Calculated properties

optB88-vdW predicts that Ga5PAs4 in I-4 (remark: doubtful: it includes the strain energy of another functional's geometry) has a formation energy of -0.35 eV per atom.